First-principles data

Lu3Au5 (space group P-62m, no. 189) / DFT-r2SCAN / E_f -0.86 eV atom⁻¹
GaAl3P2As2 (space group P3m1, no. 156), (11-20) slab, 5.9 Å film / DFT-HSE06 / calculated bandgap energy 1.74 eV
BaCo2N2 (space group I4/mcm), (101) surface, 10.0 Å film / DFT (LDA) / DOS within ~0.2 eV of EF 0.496 states/eV per atom
WFe2Ni (space group I-4m2, no. 119), (100) slab, 5.4 Å film / HSEsol / calculated bandgap energy 0.00 eV
WMo2SnS8 (space group P-6m2, no. 187), Br-for-S substitution (site 1 of 4), 1 in 24 / r²SCAN+D3(BJ)-ATM / substitution energy E_sub 1.78 eV
K2NiF4-type Ca2SiO4 (space group I4/mmm), H substituting for O (next to 2 Si), 1 in 20 / DFT-r2SCAN / net spin magnetic moment per cell 1 μB / largest atomic spin magnetic moment 0.107 μB
Mg2SnGeN4 (space group Pc, no. 7), Cu-for-Mg substitution (site 1 of 2), 25% Cu / HSEsol (remark: doubtful) / calculated largest energy gap near the Fermi level 1.749 eV
Li2Ag2TiS4 (space group I-42m), Zr substituting for Ti, 1 in 4 / DFT-r2SCAN / substitution energy E_sub -0.31 eV
BaCuCoF6 (space group C2, no. 5) / PET-OMat-S (machine-learned potential) / lowest optical-branch frequency at the BZ center (negative for an imaginary mode) 76.78 cm^-1
TiCr2 (space group Fd-3m, no. 227), Co-for-Cr substitution, 25% Co / DFT-r2SCAN / DOS within ~0.4 eV of EF 1.076 states/eV per atom
MgHf2Ni2, film, in (100) orientation,, about 7 Å thick (on the ordered crystal's own axes), with Ti for the outermost Hf / HISS (remark: doubtful) / workfunction 3.93 eV
BaTi2Nb2O6 (space group P4/mmm, no. 123), neutral native O interstitial, 33-atom cell, from the pure elements / vdW-DF-cx (remark: doubtful: it includes the strain energy of another functional's geometry) / formation enthalpy -3.74 eV
PdNi3N (space group C2/m, no. 12), neutral Ni-site vacancy (site 1 of 3), 30-atom cell, from the pure elements / PET-OMat-S (machine-learned potential) / formation enthalpy 0.82 eV
Hf5Fe2Au (space group I4/mcm, no. 140), neutral Hf-site vacancy (14-fold site), 32-atom cell, from the pure elements / DFT-r2SCAN / formation enthalpy 2.28 eV
GdAgCu4 (space group F-43m, no. 216), Au-for-Cu substitution, 1 in 16 / DFT-PBEsol / unit-cell parameter a 7.101 Å / average nearest-neighbor distance at the 6-coordinate dopant site 2.577 Å / per-atom volume change ΔV/V0 2.030 %
Sc3Zr3MnSb2 (space group P-62m, no. 189) / optB88-vdW (remark: doubtful: it includes the strain energy of another functional's geometry) / E_f -0.51 eV atom⁻¹
PbCd3Se2Te2 (space group Cm), As substituting for Te (next to 4 Cd), 1 in 8 / DD-PBE0 (remark: doubtful: the k-mesh, or the interpolation on it, may be too coarse) / calculated largest energy gap near the Fermi level 1.177 eV
Rb2ZrCl4Br2 (space group C2/m, no. 12) / DFT (LDA) / hole conductivity effective mass (directional harmonic mean) 2.753 m₀
Sr8ZnAg (space group Cmmm, no. 65) / vdW-DF3-opt1 (remark: doubtful: it includes the strain energy of another functional's geometry) / E_f -0.08 eV atom⁻¹
ScSb3Se4Te2 (space group Cm, no. 8), free-standing 2D crystal, 1 layer / DFT-r2SCAN (remark: doubtful: it includes the strain energy of another functional's geometry) / E_f -0.62 eV atom⁻¹
WSnS4 (space group P-3m1), P substituting for S (site 3 of 4), 1 in 24 / N12 (remark: doubtful: it includes the strain energy of another functional's geometry) / substitution energy E_sub 1.37 eV
MgZn3S2Te2 (space group P3m1, no. 156), Ga-for-Mg substitution (next to 3 S and 1 Te), 1 in 6 / DFT-HSE06 / calculated largest energy gap near the Fermi level 0.694 eV / calculated gap between the highest occupied and lowest unoccupied levels 0.000 eV
CrAu6In (space group P4/mmm) / DFT-PBEsol (remark: not the ground state) / DOS within ~0.4 eV of EF 0.422 states/eV per atom / spin polarization P close to the Fermi level 4.96 % / largest atomic spin magnetic moment 3.718 μB
CsKZnSn (space group Ama2), (010) surface, 12.3 Å film / DFT-r2SCAN / E_vac − E_CBM 2.18 eV